Computed values

At the RPBE//rev-vdW-DF2 level, the loss of one H atom from adsorbed HCOOH to the Rh(211) surface, leaving HCOO* and H*, at a chlorine precoverage of 5.6 atoms per nm² (1.07 nm² surface supercell) (remark: not checked against measurements) shows a reaction energy relative to isolated adsorbed species, without coadsorbate interactions of 0.27 eV.